Calculated properties

Calculations on Co3BeSi2 (Cmmm) with DFT-r2SCAN yield a largest atomic magnetic moment of 0.61 Bohr magnetons, a net magnetization of 0.30 T, a Fermi-level spin polarization magnitude of 58 % and a min(E_non-FM) − EFM of 13 meV per magnetic atom.
Calculations on Nd₅Er₉Pt₆ (Cm, No. 8) with DFT-r2SCAN (remark: 4f moments left out) yield a largest atomic magnetic moment of 0.14 Bohr magnetons, a net magnetization of 0.10 T, a Fermi-level spin polarization magnitude of 18 % and a min(E_non-FM) − EFM of 11 meV per magnetic atom.
Calculations on Ni₅PdAl₂ (P4/mmm, No. 123) with DFT-r2SCAN yield a largest atomic magnetic moment of 0.47 Bohr magnetons, a net magnetization of 0.21 T, a Fermi-level spin polarization magnitude of 58 % and a min(E_non-FM) − EFM of 8 meV per magnetic atom.
With DFT-r2SCAN, we obtain for LiUN₂ (I4₁/amd, No. 141) a largest atomic magnetic moment of 0.95 Bohr magnetons, a net magnetization of 0.00 T and a min(E_non-FM) − EFM of -34 meV per magnetic atom.